| Formula | Space group | System | Theory | Remark | Isotropic hyperfine parameter a(⁶⁹Ga) [MHz] | Axial hyperfine coupling constant b of ⁶⁹Ga (with A∥ = a + 2b) [MHz] |
|---|---|---|---|---|---|---|
| β-gallium(III) oxide | - | $\mathrm{In_{Ga}}$–$\mathrm{O_{i}}$ center, charge -1, spin 1/2, on the Ga site with 6 O at a mean 2.00 Å, about C1 symmetry, nucleus: Ga with 5 O at 1.85 to 2.10 Å, 2.1 Å from the atom with the most spin, mean of 2 alike | r2SCAN on HSE06 geometries | this charge is never the stable one; the isotropic part lacks core polarization; in a test radical the isotropic part was over 25% off the all-electron value | -72.7 | -1.46 |
| wurtzite gallium nitride | P6$_3$mc | $\mathrm{F_{N}}$–$\mathrm{Fe_{Ga}}$ center, charge +1, spin 2, about Cs symmetry, nucleus: Ga with 4 N at 1.94 to 1.96 Å, 2.88 Å from the atom with the most spin, mean of 2 alike | DFT-HSE06 | the isotropic part lacks core polarization | 9.12 | 0.82 |